DFT results

Compound & System & Functional & Remark & Ground-state QTAIM charge of Hf [e] & Bader charge of Hf with the core hole (hole charge included) [e] \\
\hline
amorphous HfO2 with a surface OH density of 6.7 nm⁻² & surface Hf atom (bonded to 6 O, and to F of the adsorbate; 3.3 Å below the adsorbate-free surface's top heavy atom; one of 2 alike) beside intact adsorbed TaF5, coverage = 0.84/nm2 & r2SCAN on r2SCAN+rVV10 geometries & one small patch, and a learned potential made the glass & 2.64 & 2.80 \\